{"compound": "clean Cu2O(111)", "system": "surface Cu atom (bonded to O; 1.1 Å below the adsorbate-free surface's top heavy atom; one of 4 alike) beside reacted SiHMe3 (split into C3H9Si (on O) and OH (with O from the slab, with no bond to the surface)), surface coverage 0.81 nm⁻²", "method": "PBEsol ΔSCF on r²SCAN+rVV10 geometries", "remark": "its lab check passed, but had no case like this; another termination may be more stable; the surface is metastable, as it has a lower form; includes a rearrangement of the slab; its calibration, in a metal, may not carry over; other products may be lower; less sure for a transition metal in a compound", "Cu 2p3/2 core-level binding energy (CLBE, from the surface's pre-adsorption vacuum level, aligned to one measured peak) [eV]": 937.58}
{"compound": "Mo(NH)F4* + H* → Mo(NH)F3* + HF* on the Mo/N-terminated β-Mo2N(001) surface", "method": "optB88-vdW//rev-vdW-DF2", "remark": "the same calculation in rev-vdW-DF2 missed its lab check; only an estimate, as no saddle converged", "activation barrier with respect to the separately adsorbed reactants [eV]": 2.05}
{"compound": "GeSe2 glass", "system": "reaction Se-Se + HBr → Se-Br + H-Se of one molecule with one Se-Se bond, at one 2.36 Å bond picked as typical, with the attacked Se bonded to 1 Ge and 1 Se, and the leaving Se to 1 Se and 1 Ge at an angle of 101° to the bond", "method": "transition-state theory on r²SCAN+rVV10", "remark": "not checked against measurements; a learned potential made the glass; other bonds change too; may be several orders of magnitude too high; no tunnelling or back reaction", "log₁₀ k (k in s⁻¹, from the reactant complex, 25 °C)": -9.6, "log₁₀ of the pseudo-first-order rate constant per bond in s⁻¹, in equilibrium with gas at 1 bar and 25 °C": -13.0}
{"compound": "low-cristobalite SiO2 (101) facet terminated by single silanols at 4.9/nm²", "system": "C atom (in C5H12CuNO; bonded to 3 H and N; 2.8 Å above the adsorbate-free surface's top heavy atom) of the adsorbed product of the step O-H* + Cu(dmap)2 → O-Cu(dmap)* + Hdmap (dmap = 1-dimethylamino-2-propoxo), surface coverage 0.61 nm⁻²", "method": "r²SCAN on r²SCAN+rVV10 geometries", "remark": "the product may have lower forms", "ground-state Bader charge of C [e]": 0.29, "QTAIM charge of C in the presence of the core hole, including the hole's charge [e]": -0.79, "change in adsorbate Bader electron population from the ground state to the core-hole state (overestimates electron transfer)": 0.11}
{"compound": "an In dangling bond (backed by two P and one O) with added Cl near the interface of Al2O3 on In-terminated InP(001)", "system": "0.4 Å into the InP from interface 1, the upper cation-terminated (001) face of InP against Al2O3", "method": "HISS", "remark": "one site in one model; includes a wider rearrangement of the stack; the site was built around H, so may be tight; a lower structure may be missing; the passivant also bonds to other atoms; not checked against measurements", "passivation reaction energy Er (products minus reactants) using Cl2 molecules as the reference, with the Fermi level halfway between the InP band edges [eV]": -2.13, "passivation reaction energy (negative if exothermic) from HCl, releasing 1/2 H2, Fermi level at mid-gap of InP [eV]": -1.11}
{"compound": "(01-12) surface of α-AlF3 at its pentacoordinate site", "system": "reaction Al(OH)2* + F* + H2O(g) → Al(OH)3* + HF(g) at a top Al atom (originally bonded to 5 F), lateral cell area of 1.92 nm²", "method": "rev-vdW-DF2//r²SCAN+rVV10", "remark": "not checked against measurements", "energy of reaction for ligand uptake [eV]": 0.43}
{"compound": "step in which adsorbed MoHF4 and adsorbed H react to give adsorbed MoF4 and adsorbed H2 on Mo(110)", "method": "harmonic transition-state theory on optB88-vdW//rev-vdW-DF2", "remark": "the same calculation in rev-vdW-DF2 missed its lab check on barriers; only an estimate, as no saddle converged", "log10 of the site-normalized forward rate constant in s⁻¹ at unit coverages, 200 °C": 7.6, "log10 of the site-normalized forward rate constant in s⁻¹ at unit coverages, 300 °C": 8.5, "log10 of the site-normalized forward rate constant in s⁻¹ at unit coverages, 400 °C": 9.2, "300 °C reverse rate constant per site at unit coverages, log10(k/s⁻¹)": 12.0}
{"compound": "surface reaction CH3OH_ads → CH3_ads + OH_ads on Ru(0001) with a Cl precoverage of 5.9 × 10¹⁴ atoms/cm²", "system": "simulation cell of 1.02 nm² in the surface plane", "method": "rev-vdW-DF2", "carbon-oxygen distance in the activated complex (bond being broken) [Å]": 2.09, "rigid-slab imaginary frequency at the first-order saddle point, given as a positive number [cm-1]": 478, "Bader charge on the adsorbate in the transition state (net) [e]": -0.19, "E_ZPE(TS) − E_ZPE(IS) [eV]": -0.14}
{"compound": "TiN(111) capped by a complete NH layer at the positions of the next N layer", "system": "band of the Mo-N stretch of N bonded to Mo and three Ti (mixed with the symmetric Ti-N stretch of N bonded to Mo and three Ti; one mode per cell) at the reacting site after the step N-H* + MoO2Cl2 → N-MoO2Cl* + HCl, lateral cell size 0.9 nm²", "method": "DFT (PBEsol)", "remark": "such values missed their lab check in r2SCAN+rVV10; an idealized termination; the product may have lower forms", "ν̃_harm [cm-1]": 801}
{"compound": "4H-silicon carbide", "space_group": "P6_3mc, #186", "system": "Al_{Si}, 4H phase, -1 charge state, C_3v configuration", "method": "DFT (r2SCAN)", "average Al–C bond length over 4 bonds to the defect Al [Å]": 1.974, "total magnetic moment (spin contribution) [μ_B]": 0}
{"compound": "gaseous PdS", "system": "name: palladium monosulfide", "method": "G0W0@ωB97X-D3(BJ)//ωB97X-D3(BJ)", "remark": "not checked against measurements", "binding energy of the occupied level numbered 7 from the HOMO, degenerate sets counted once [eV]": 11.9, "binding energy of the occupied level numbered 8 from the HOMO, degenerate sets counted once [eV]": 12.4, "binding energy of the occupied level numbered 9 from the HOMO, degenerate sets counted once [eV]": 20.0, "binding energy of the occupied level numbered 10 from the HOMO, degenerate sets counted once [eV]": 21.8}
{"compound": "the gas-phase oxidative addition Ru(dmbd)(CO)2 + PH3 → RuH(dmbd)(PH2)(CO)2", "system": "dmbd: 2,3-dimethylbutadiene", "method": "ωB97M-V//ωB97X-D3(BJ)", "Eckart tunnelling correction κ for the highest-energy TS at 100 °C": 1, "Eckart tunnelling correction κ for the highest-energy TS at 200 °C": 1, "Eckart tunnelling correction κ for the highest-energy TS at 300 °C": 1, "Eckart tunnelling correction κ for the highest-energy TS at 400 °C": 1}